DFT results

| Crystal | System | Method | Remark | Result |
|---|---|---|---|---|
| CsCl-type RhAl(110)/8 Cl atoms per nm²/CsCl-type RhAl(110) junction | stacking from bottom to top, close-packed rows parallel | RPBE | the same calculation in r2SCAN missed its lab check; an idealized interface; a small or negative work is unsure | W$_{sep}$ at the weakest cut -0.10 J/m^2 |
| loss of Cl⁻ from TaO$_{2}$Cl on gas-phase electron attachment to leave neutral TaO$_{2}$ | - | PBE0-D3(BJ)//ωB97X-D3(BJ) | not checked against measurements | thermochemical onset at 0 K 0.99 eV |
| clean (001) surface of germanium with 2×1 periodicity | reaction GeH4(g) → GeH3* + H* (dissociative adsorption; GeH3 goes to the Ge atom and H to the Si atom) at the two atoms of one dimer (bare Ge and bare Si), 2.56 nm² supercell | transition-state theory on HSE06-D3(BJ)//r²SCAN+rVV10 | r2SCAN+rVV10 missed its lab check on barriers | log10 of the number of barrier crossings per second per free site from the gas at 1 Torr, 300 °C 2.7; log10 of the number of barrier crossings per second per free site from the gas at 1 Torr, 400 °C 2.7; log10 of the number of barrier crossings per second per free site from the gas at 1 Torr, 500 °C 2.8; log10 k$_{ads}$→TS (k in s⁻¹) at 300 °C 8.0; log10 k$_{ads}$→TS (k in s⁻¹) at 400 °C 8.7; log10 k$_{ads}$→TS (k in s⁻¹) at 500 °C 9.2 |
| amorphous In-Ga-Zn oxide (In:Ga:Zn = 1:3:2) | In atom (bonded to 6 O; 3.47 Å from the defect) at an O vacancy holding one H (charge +1; as H on metal; the missing O was bonded to 2 Ga and 1 Zn; nearest metals Ga at 1.7 Å, Zn at 1.9 Å, Ga at 2.1 Å, Ga at 2.9 Å and In at 3.5 Å) | LAK on r²SCAN geometries | such values missed their lab check, which had only other elements; a learned potential made the glass | ¹¹⁵In quadrupolar coupling constant C_Q 303 MHz |